First-principles data

r²SCAN+rVV10 gives a gain peak (mostly the O-H stretch of weakly hydrogen-bonded OH bonded to Si) in the infrared difference spectrum (after less before, reacting groups only, field normal to the surface, 20 cm-1 line width) of the step O-H* + HfCl4 → O-HfCl3* + HCl on α-cristobalite SiO2(101) with a single-silanol density of 4.9 nm⁻² (1.6 nm² cell) (remark: not checked against measurements; the product may have lower forms) an IR intensity increase ΔI per cell, as one line of the same peak height of 70 km/mol.